Tl2(SeH)Cl (P21/m) | hybrid DFT (HSE06) | computed min. direct gap 2.14 eV | computed electronic band gap Eg with SOC included 1.77 eV | computed direct gap Eg,dir with spin-orbit coupling included 1.93 eV
O3 Pu2 (No. 206) | hybrid DFT (HSE06) | computed min. direct gap 1.37 eV
Np1 O8 P2 Rb3 (No. 12) | hybrid DFT (HSE06) | computed min. direct gap 3.26 eV
C5H16NO5P (P-1) | hybrid DFT (HSE06) | computed min. direct gap 7.13 eV | computed electronic band gap Eg with SOC included 7.13 eV
Br4 In1 K1 (No. 52) | hybrid DFT (HSE06) | computed min. direct gap 4.10 eV | computed electronic band gap Eg with SOC included 3.93 eV | computed direct gap Eg,dir with spin-orbit coupling included 3.93 eV
Mg2IrH5 (I4mm) | hybrid DFT (HSE06) | computed min. direct gap 3.10 eV | computed electronic band gap Eg with SOC included 1.28 eV | computed direct gap Eg,dir with spin-orbit coupling included 3.02 eV
Ac4 O4 Se3 (No. 38) | hybrid DFT (HSE06) | computed min. direct gap 2.33 eV | computed electronic band gap Eg with SOC included 2.26 eV | computed direct gap Eg,dir with spin-orbit coupling included 2.30 eV
Ca1 Ge2 O7 Ti1 (No. 5) | GW (G0W0@r2SCAN) | computed min. direct gap 5.73 eV | Z(VBM) 0.76 | QP weight at the CBM 0.74 | computed electronic band gap Eg with SOC included 5.68 eV | computed direct gap Eg,dir with spin-orbit coupling included 5.73 eV